compound; space group; case; theory; remark; highest-frequency Γ mode without LO–TO splitting [cm-1]
HfIn3N4; #221; -0.8% biaxial strain in the (110) plane; GFN1-xTB (tight binding); without LO-TO splitting; 325
SrAgSb; P-6m2; -; GGA-PBEsol; without LO-TO splitting; 172